| compound | symmetry | case | observed | theory | remark | result |
|---|---|---|---|---|---|---|
| Cd4 Te5 Zn1 | I-4m2 | - | - | N12 | - | ΔHf -0.4 eV per atom |
| BaAsF | Cmcm | - | - | PBEsol | - | ΔHf -2.4 eV per atom |
| As1 Mg5 P7 | Cm | - | - | evGW0@r²SCAN | - | calculated direct band gap 1.398 eV |
| Ni1 Zr3 | P4/mmm | - | - | PBEsol+DMFT | - | max. long-lived d moment (PM state) 0.074 Bohr magnetons; maximum instantaneous local moment of a d shell 1.035 Bohr magnetons; quasiparticle mass renormalization 1.080 |
| C40 WSi2 | - | uniaxial strain ε = +1.6% along [11-20] | unstrained WSi2 (CrSi2 type (C40), P6222): density 10.12 g/cm³ (X-ray density); unstrained WSi2 (hexagonal, P6222): a = 4.614, c = 6.414 Å | r2SCAN | - | c lattice constant 6.576 Å; calculated density 9.862 g/cm³; average nearest-neighbor distance 2.556 Å; smallest first-neighbour distance of silicon 2.546 Å; longest center-to-vertex distance in the Si coordination polyhedron 2.703 Å; strain averaged over the two transverse directions -0.299 % |
| Hf1 O8 Si2 Zr1 | I-4 | biaxial ε∥ = -2.4%, (001) plane | - | PBEsol | - | minimum optical phonon frequency ω_min at the Γ point (imaginary modes negative) 170.2 cm⁻¹; isotropic average of the lattice thermal conductivity tensor at 300 K 14.20 W/mK; phonon thermal conductivity κph in the plane normal to c at 300 K 16.54 W/mK; c-axis phonon thermal conductivity κph at T = 300 K 9.534 W/mK; average lattice thermal conductivity of the isotopically pure crystal at 300 K 14.35 W/mK |
| As4 Ga2 In3 Sb1 | R3m | - | - | PET-OMAD-S (machine-learned potential) | - | minimum optical phonon frequency ω_min at the Γ point (imaginary modes negative) 13.02 cm⁻¹ |
| γ-InSe | R3m | - | highest zone-centre phonon 225 cm⁻¹ (γ (3R), single crystal, A1 nonpolar mode, Raman scattering) | PBEsol+D3(BJ) | without LO-TO splitting | maximum zone-center phonon frequency (no LO-TO splitting) 237 cm⁻¹ |
| In2 N3 Sc1 | P-3m1 | biaxial ε∥ = -0.5%, (0001) plane | - | PET-OMat-S+D3(BJ) (machine-learned potential) | - | elastic strain energy 0.771 meV atom⁻¹; mean in-plane stress (negative in compression) -2.036 GPa |
| C3 O1 Ti4 | Cmmm | - | - | vdW-DF | - | ΔHf -1.5 eV per atom |
| Au1 Cs3 I2 | I4/mmm | - | - | HSE06 | without LO-TO splitting | maximum zone-center phonon frequency (no LO-TO splitting) 62 cm⁻¹ |
| As4 Ga1 In4 P1 | Imm2 | - | - | HSE06 | - | volume 27 Å³ per atom |